First-principles data

According to r²SCAN, a F interstitial defect neighboring an In substitutional in Ge-I has a transition level above valence band (0/-2) of 0.35 eV.

According to r2SCAN with HSE06 band edges, an As antisite on the S site in sinnerite (Cu6As4S9) (position 1a, x/a = 0.25, y/b = 0.49, z/c = 1.01) has a transition level above valence band (0/-1) of 0.04 eV and a transition level below conduction band (0/-1) of 1.07 eV.

At the PBE0 level, C on O's site next to interstitial Ga in β-Ga2O3 in C2/m (remark: C_O–Ga_i(+7) may not be converged; C_O–Ga_i(+6) may not be converged) shows a transition level above valence band (+7/+6) of 1.95 eV.

According to r²SCAN, a C-for-O substitution neighboring a C-for-O substitution in α-Al2O3 in R-3c (remark: C_O–C_O(+8) may not be converged; C_O–C_O(+6) may not be converged; the host may rearrange around C_O–C_O(+8); a level of C_O–C_O may be missing) has a transition level above valence band (+8/+6) of -0.70 eV.

At the r2SCAN with HSE06 band edges level, Mg on Ga's site in chalcopyrite CuGaS2 in I-42d shows a transition level above valence band (0/-1) of 0.09 eV and a transition level below conduction band (0/-1) of 2.05 eV.

At the HSE level, a Br-for-Se substitution in B4 MgSe shows a transition level above valence band (+1/0) of 3.62 eV and a transition level below conduction band (+1/0) of 0.07 eV.

At the DD-RSH-CAM level, a C-for-O substitution in α-NbO2 in I4_1/a (Wyckoff site 16f, x = 0.01, y = 0.37, z = 0.99) (remark: further charges may be stable; The perfect crystal gains by a distortion that a defect or a carrier set off in another calculation, so it is probably unstable at 0 K, and these numbers are for the undistorted form) shows a transition level above valence band (0/-1) of 0.92 eV, a transition level below conduction band (0/-1) of 0.60 eV, a transition level above valence band (-1/-2) of 1.03 eV and a transition level below conduction band (-1/-2) of 0.49 eV.

According to HSE, a vacant O site in Al2HfO5 in Cmcm (Wyckoff site 8f, x = 0, y = 0.31, z = 0.56) (remark: further charges may be stable) has a transition level above valence band (+2/0) of 5.14 eV and a transition level below conduction band (+2/0) of 1.68 eV.

At the DD-RSH-CAM level, interstitial Ca in SrCa2P2 in P-3m1 (remark: further charges may be stable) shows a transition level above valence band (+2/+1) of 2.43 eV, a transition level below conduction band (+2/+1) of 0.25 eV, a transition level above valence band (+1/0) of 2.62 eV and a transition level below conduction band (+1/0) of 0.06 eV.

According to r2SCAN with HSE06 band edges, a native O interstitial in Ge(SeO3)2 in Pa-3 has a transition level above valence band (+2/+1) of 0.34 eV, a transition level below conduction band (+2/+1) of 4.75 eV, a transition level above valence band (+1/0) of 1.45 eV, a transition level below conduction band (+1/0) of 3.64 eV, a transition level above valence band (0/-2) of 3.60 eV and a transition level below conduction band (0/-2) of 1.50 eV.

According to HSE, a vacant O site in Li4GeO4 in Cmcm (Wyckoff site 8f, x = 0, y = 0.2, z = 0.51) (remark: further charges may be stable) has a transition level above valence band (+2/+1) of 2.19 eV, a transition level below conduction band (+2/+1) of 4.01 eV, a transition level above valence band (+1/0) of 2.55 eV and a transition level below conduction band (+1/0) of 3.64 eV.

At the r2SCAN with HSE06 band edges level, a vacant O site in La3ONS2 in C2/m (remark: further charges may be stable) shows a transition level above valence band (+2/+1) of 2.01 eV and a transition level below conduction band (+2/+1) of 0.92 eV.

According to r2SCAN with HSE06 band edges, a vacant Ga site in tetragonal double perovskite Sr2GaSbO6 has a transition level above valence band (+3/+1) of 0.69 eV, a transition level below conduction band (+3/+1) of 2.54 eV, a transition level above valence band (+1/0) of 1.10 eV, a transition level below conduction band (+1/0) of 2.14 eV, a transition level above valence band (-2/-3) of 1.53 eV and a transition level below conduction band (-2/-3) of 1.70 eV.

According to r2SCAN+rVV10 with HSE06 band edges, Li on Cd's site in stannite Ag2CdGeSe4 in I-42m has a transition level above valence band (0/-1) of 0.05 eV and a transition level below conduction band (0/-1) of 0.82 eV.

At the DD-RSH-CAM level, a H interstitial defect in zircon-type ScAsO4 shows a transition level above valence band (+1/-1) of 5.71 eV and a transition level below conduction band (+1/-1) of 1.98 eV.

According to r2SCAN+rVV10 with HSE06 band edges, a H interstitial defect in Sr3In2P4 in Pnnm has a transition level above valence band (+1/-1) of 1.03 eV and a transition level below conduction band (+1/-1) of 0.29 eV.